K₂NaSc₃Se₆ (space group Cm) by LDA (remark: doubtful: it includes the strain energy of another functional's geometry) -> mixing enthalpy with respect to R3m KScSe₂ and R3m NaScSe₂ 9.372 meV per atom